Computed values

Task: estimate the DD-PBE0 result for H at an interstitial site in amorphous In-Ga-Zn oxide (In:Ga:Zn = 3:1:2 at. ratio) (electron chemical potential at the CBM, ½H2 as the reservoir) (remark: a learned potential made the glass; the activation energy is too high, to judge by measurements).
Answer: σ over samples of min E_f + Em (long-range), charge +1 0.13 eV

Q: What does RPBE//r2SCAN+rVV10 give for the reaction 1/2 Br2(g) → Br(surface) on Br adsorbed on clean Si(111)-2×2 (adatom and rest-atom structure), 1.3 atoms/nm² (A = 1.53 nm² per surface cell) (remark: r2SCAN+rVV10 missed its lab check on metals)?
A: The mean differential reaction energy over the range from zero to this coverage is -1.90 eV.